{"formula": "HfB2", "sg": "P6/mmm", "case": "Mo migration by the interstitial mechanism", "xc": "r2SCAN", "remark": "not checked against measurements", "energy cost of the true interstitial over the most stable form, where it replaces a host atom on its site [eV]": 1.12}